{"formula": "(101)-oriented α-cristobalite SiO2 with 4.9 single surface silanol groups per square nanometer", "case": "etch step (*O)2SiF2 + FNO(g) → (*O)SiF3 + *ONO (FNO breaking the Si-O back bond; once the site has reacted with 1 HF), lateral cell size: 1.63 nm²", "xc": "RPBE//r²SCAN+rVV10", "remark": "r2SCAN+rVV10 missed its lab check on barriers; a lower path may exist", "activation energy from the adsorbed state [eV]": 0.87, "ΔE‡ measured from the separated reactants [eV]": 0.74, "back-reaction barrier [eV]": 0.30}
{"formula": "amorphous In-Ga-Zn-O (In:Ga:Zn = 1:1:2)", "case": "O atom (bonded to 2 In, 1 Ga and 1 Zn at 1.90 to 2.27 Å), quenched sample no. 5, free of defects", "xc": "r²SCAN with semicore states", "remark": "such values missed their lab check; a learned potential made the glass", "NQCC C_Q for ¹⁷O [MHz]": 2.82}
{"formula": "amorphous Al2O3 with 7.2×10¹⁴ OH/cm²", "case": "reaction O-H* + Ru(tmm)(CO)3 → O-Ru(CO)3(tmm·H)* (Ru(tmm)(CO)3 = tricarbonyl(trimethylenemethane)ruthenium) at a full inhibitor layer of (dimethylamino)trimethylsilane (bound by SiMe3(NMe2) + H* → SiC3H9* + C2H7N; 2.7 per nm²), cell footprint 1.11 nm², gas pressure set to 10 Pa", "xc": "transition-state theory on HSE06-D3(BJ)//r²SCAN+rVV10", "remark": "not checked against measurements; one patch of a glass that a learned potential made; the product can fall back, so it assumes a further step that takes 1 s; the slab has a lower form; with estimated vibrations", "log10(r_net / s⁻¹) per site at 150 °C, competing reactions neglected": -31.1, "log10(r_net / s⁻¹) per site at 250 °C, competing reactions neglected": -27.8, "log10(r_net / s⁻¹) per site at 350 °C, competing reactions neglected": -25.6}
{"formula": "clean ruthenium (0001) surface", "case": "reaction Ti(NMe2)4 → C8H23N4Ti* + H* (by C-H scission; Ti(NMe2)4 = tetrakis(dimethylamido)titanium) at a full inhibitor layer of butanethiol (bound by BuSH → C4H9S* + ½ H2; 5.7 per nm²), less one molecule per cell,, cell footprint 1.57 nm², gas pressure set to 10 Pa", "xc": "transition-state theory on r²SCAN+rVV10", "remark": "not checked against measurements; an unconfirmed saddle; with estimated vibrations", "Arrhenius activation energy of the surface reaction starting from the adsorbed state at 250 °C [eV]": 2.00, "log10 of the frequency factor for reaction of the adsorbed molecule in s⁻¹ at 250 °C": 8.1, "log10 of the first-order rate constant for reaction of the adsorbed species, in s⁻¹, at 250 °C": -11.1, "log10 of the reactive sticking coefficient at 250 °C": -24.9}
{"formula": "gas-phase reaction Si3H8 + HF → SiH2(SiH3)F + SiH4", "xc": "ωB97M-V//PBE0-D3(BJ)", "remark": "not checked against measurements; the barrier from the reactants' complex may be much higher", "one-step barrier height in enthalpy at 298 K with respect to the free reactants [kJ mol⁻¹]": 143.1, "GTS − ΣG(separated reactants) at 298 K and 1 bar, one step [kJ mol⁻¹]": 184, "GTS − ΣG(separated reactants) at 500 K and 1 bar, one step [kJ mol⁻¹]": 212, "GTS − ΣG(separated reactants) at 700 K and 1 bar, one step [kJ mol⁻¹]": 240}
{"formula": "metathesis reaction B(CH3)3 + Zn(C2H5)2 → B(CH2CH3)(CH3)2 + Zn(C2H5)(CH3) in the gas phase", "xc": "ωB97M-V//ωB97X-D3(BJ)", "remark": "not checked against measurements", "singlet TS enthalpy at 298 K with respect to the isolated reactants (step 1 of 2) [kJ mol⁻¹]": 15.1}
{"formula": "hydroxylated wurtzite ZnO(0001) with a bridging OH density of 5.6 × 10¹⁴ cm⁻²", "case": "surface Zn atom (bonded to 4 O; 1.2 Å below the adsorbate-free surface's top heavy atom; one of 2 alike) beside the adsorbed product of the step O-H* + ZnEt2 → O-ZnEt* + C2H6, adsorbed at an areal density of 0.92/nm²", "xc": "r²SCAN ΔSCF on r²SCAN+rVV10 geometries", "remark": "its lab check passed, but had no case like this; the slab has an unscreened polarization field; the slab's own field lowers the top's lines by roughly 0.2 eV against the substrate's; its calibration, in a metal, may not carry over; the product may have lower forms", "BE(Zn 2p3/2) relative to E_vac of the surface prior to adsorption (single-line experimental calibration) [eV]": 1024.39}
{"formula": "gas-phase reaction Ru(C2H5)Cp(CO)2 + Si(OH)(NH2)3 → Ru(OSi(NH2)3)Cp(CO)2 + C2H6", "case": "second reactant: a molecular model of a silanol on nitride; surface modeled: silicon nitride", "xc": "r²SCAN-D4//ωB97X-D3(BJ)", "remark": "not checked against measurements", "enthalpic barrier at 298 K from infinitely separated reactants along the singlet reaction path [kJ mol⁻¹]": 172.9}
{"formula": "the reaction MoO(Cp)* → Mo(Cp)* + O* on Mo(321)", "xc": "RPBE//rev-vdW-DF2", "reaction barrier measured from the adsorbed reactant [eV]": 0.57}
{"formula": "InAl7N8", "sg": "#8", "case": "zinc interstitial defect, atomically ordered alloy, each species in equilibrium with its pure elemental phase", "xc": "r²SCAN with HSE06 band edges", "remark": "a lower state may be missing; not checked against measurements", "defect formation energy E^f for a mid-gap Fermi level [eV]": 4.08, "ground-state defect charge for EF − EV = Eg/2 [e]": 2}
{"formula": "am-InGaZnO4", "case": "Ga atom (bonded to 4 O; 2.57 Å from the defect) at an O vacancy (charge +2; the missing O was bonded to 2 Ga and 1 Zn; nearest metals Zn at 1.6 Å, Ga at 2.3 Å, Ga at 2.3 Å, Ga at 2.6 Å and Ga at 3.2 Å)", "xc": "LAK on r²SCAN geometries", "remark": "such values missed their lab check; a learned potential made the glass", "NQCC C_Q for Ga-71 [MHz]": 26.1}
{"formula": "reactant complex of the gas-phase reaction Ru(chd)(CO)2 + B(OH)(OSiH3)2 → RuH(OB(OSiH3)2)(chd)(CO)2", "case": "singlet; second reactant: a molecular model of boron's hydroxyl; surface modeled: silica; chd: 1,3-cyclohexadiene", "xc": "r²SCAN-D4//ωB97X-D3(BJ)", "remark": "not checked against measurements", "enthalpy relative to the separated reactants at 298 K [kJ mol⁻¹]": -60.8}
{"formula": "Al-terminated RuAl(100) with subsurface interstitial N", "case": "most stable subsurface site at depths of 2.15 to 4.3 Å, 1.4 N per nm²", "xc": "rev-vdW-DF2", "maximum host-atom displacement [Å]": 0.40, "host-lattice distortion energy E_dist [eV]": 0.97}
{"formula": "SiO2 on Si(001) (model 2)", "case": "Si atom (bonded to 1 H at 1.65 Å, 1 O at 1.72 Å and 3 Si at 2.39 to 2.43 Å; bonded to the added H; 2.1 Å into the Si from the interface) at interstitial H (charge -1; 3.1 Å into the Si from the interface) in a stack", "xc": "r²SCAN ΔSCF on HSE06 geometries", "remark": "atoms' shifts narrowly missed their lab check; one small model of the interface; the frozen core made Si's shifts 12% too large in test molecules", "binding-energy shift of the Si 2p photoemission line from its mean position in the defect-free Si interior [eV]": 0.29}
{"formula": "aqueous species Co(C2H3O3)(H2O)4⁺", "case": "octahedral, quartet, ligand bound by 1 alcohol OH and 1 carboxyl O, protonated at coordinated alcohol O; ligand, in any protonation state: glycolate", "xc": "B3LYP-D4/C-PCM with no outer waters", "distance from the Co center to the coordinated carboxyl oxygen [Å]": 2.047, "bond length from Co to the ligand's alcohol OH [Å]": 2.141, "shortest Co–OH2 bond length [Å]": 2.118, "maximum Co–O distance to coordinated water [Å]": 2.139}
{"formula": "the 180° domain wall on (31-40) in wurtzite MgTe", "case": "an IDB* with a kink every 3½ cells, whose step moves those kinks, at -3% biaxial strain across the polar axis", "xc": "r²SCAN+rVV10", "mean Mg bond length inside a domain [Å]": 2.759, "mean Mg bond length at the domain wall [Å]": 2.753, "⟨d(Mg)⟩, saddle point of wall motion [Å]": 2.749}